First-principles data

PBE+D3(BJ) run on CdSnSiGeO7 [#1] (remark: doubtful: it includes the strain energy of another functional's geometry) finished: energy of mixing ΔE_mix (reference states: CdSnGe2O7 and CdSnSi2O7, both in space group C2) = 2.341 meV/atom